| Formula | Symmetry | Case | Functional | Interatomic distance d_N–O from the defect N, averaged over 2 adjacent O atoms [Å] | Interatomic distance d_Si–O from the defect Si, averaged over 3 adjacent O atoms [Å] |
|---|---|---|---|---|---|
| monoclinic hafnium dioxide | P2_1/c, monoclinic | Si_Hf–N_O complex, C1-symmetric defect at the 3-fold O site, q = +3 | RPBE at r²SCAN's lattice | 1.444 | 1.752 |